Within PBEsol, half-Heusler HfNiSn ((001) in-plane biaxial strain of +3.6%) is found to have a total energy per atom referenced to zero strain of 39.95 meV atom⁻¹ and a half-trace of the in-plane stress tensor (compression negative) of 9.197 GPa.
AlBNP [P3m1] (+2.4% (0001) biaxial strain, out-of-plane dimension fixed) was studied in PW91, where its total energy per atom referenced to zero strain equals 17.12 meV atom⁻¹ and its half-trace of the in-plane stress tensor (compression negative) equals 9.185 GPa.
PtCu3 [Pm-3m] ((111) in-plane biaxial strain of +0.75%) was studied in MEAM (force field), where its total energy per atom referenced to zero strain equals 1.124 meV atom⁻¹ and its half-trace of the in-plane stress tensor (compression negative) equals 1.849 GPa.
Within PET-OMat-S (machine-learned potential), SiGe [Pmma] ((001) in-plane biaxial strain of -0.5%) is found to have a total energy per atom referenced to zero strain of 0.470 meV atom⁻¹ and a half-trace of the in-plane stress tensor (compression negative) of -0.688 GPa.
Within GFN1-xTB (tight binding), zinc-blende InP [F-43m] (+1.2% uniaxial strain along [110]) is found to have a total energy per atom referenced to zero strain of 0.849 meV atom⁻¹ and a uniaxial tensile stress (negative in compression) of 0.857 GPa.
B1 KF (+2% (001) biaxial strain, out-of-plane dimension fixed) was studied in PET-OMat-S (machine-learned potential), where its total energy per atom referenced to zero strain equals 3.409 meV atom⁻¹ and its half-trace of the in-plane stress tensor (compression negative) equals 1.285 GPa.
Within GFN1-xTB (tight binding), B2NAs [P-4m2] (+2% (001) biaxial strain, out-of-plane dimension fixed) is found to have a total energy per atom referenced to zero strain of 11.77 meV atom⁻¹ and a half-trace of the in-plane stress tensor (compression negative) of 9.364 GPa.
Within PET-OMat-S (machine-learned potential), rock-salt BaS [Fm-3m] (+0.75% biaxial strain in the (111) plane) is found to have a total energy per atom referenced to zero strain of 0.817 meV atom⁻¹ and a half-trace of the in-plane stress tensor (compression negative) of 0.513 GPa.